Computed values

optB88-vdW run on ordered Hf0.5Ti0.5Si2 [#38], Ga dopant on a Si site (Ga_Si) (site 3 of 4), 25% Ga finished: density of states within about 0.4 eV of the Fermi level = 0.311 states/eV per atom
DFT-PBEsol run on Pt2Sn3 [#194] finished: density of states within about 0.4 eV of the Fermi level = 0.333 states/eV per atom
r2SCAN+D3(BJ) run on MoTe2 [P21/m], As substituting for Te (site 2 of 4), 12.5% As finished: density of states within about 0.4 eV of the Fermi level = 0.355 states/eV per atom
DFT (r2SCAN) run on Ti4C3N [Pm-3m], neutral N-on-C antisite, 32-atom cell finished: density of states within about 0.4 eV of the Fermi level = 0.241 states/eV per atom
DFT-PBEsol run on Pd5Pt3Ge4Si4 [#6] finished: density of states within about 0.4 eV of the Fermi level = 0.275 states/eV per atom, energy of mixing from Pt2GeSi and Pd2GeSi in the Pm structure = -13.22 meV/atom
revPBE run on ordered Ta0.5Nb0.5Al3 [#12] finished: density of states within about 0.4 eV of the Fermi level = 0.165 states/eV per atom
DFT (r2SCAN) run on PbGeCSi [#160], neutral Si vacancy (V_Si), 28-atom cell finished: density of states within about 0.4 eV of the Fermi level = 0.274 states/eV per atom
LAK run on orthorhombic platinum silicide [#62], Al dopant on a Si site (Al_Si), 25% Al finished: density of states within about 0.4 eV of the Fermi level = 0.194 states/eV per atom
DFT (r2SCAN) run on MoGeSi [#107], neutral Ge-on-Mo antisite defect (Ge_Mo), 27-atom cell finished: density of states within about 0.4 eV of the Fermi level = 0.260 states/eV per atom
rev-vdW-DF2 run on HfVTe4 [#10], Fe dopant on a vanadium site (Fe_V), 1 in 4 finished: density of states within about 0.4 eV of the Fermi level = 0.627 states/eV per atom, spin polarisation near the Fermi level = 17.01 %, net spin moment of the cell = 5.504 μB, largest spin moment on one atom = 1.514 μB
rev-vdW-DF2 run on MoNbSe4 [#187], Cl dopant on a Se site (Cl_Se) (next to 3 Nb), 25% Cl (remark: doubtful: the average over energy may be far from the value at the Fermi level itself, and can even change the other way) finished: density of states within about 0.4 eV of the Fermi level = 0.030 states/eV per atom
DFT-PBEsol run on ordered Sn0.25Si0.25Ge0.5 [#160], neutral Ge vacancy (V_Ge) (next to 3 Si and 1 Sn), 28-atom cell finished: density of states within about 0.4 eV of the Fermi level = 0.239 states/eV per atom
optB86b-vdW run on TiNbC [P3m1], neutral N interstitial, 27-atom cell finished: density of states within about 0.4 eV of the Fermi level = 0.613 states/eV per atom
DFT (r2SCAN) run on V2AlC MAX phase [P63/mmc], neutral V vacancy, 32-atom cell finished: density of states within about 0.4 eV of the Fermi level = 0.532 states/eV per atom
DFT-PBEsol run on ordered Hf0.5Ti0.5IrSi2 [#6], neutral Hf vacancy (V_Hf), 32-atom cell finished: density of states within about 0.4 eV of the Fermi level = 0.508 states/eV per atom
AM05 run on pyrite-type copper disulfide finished: density of states within about 0.4 eV of the Fermi level = 0.489 states/eV per atom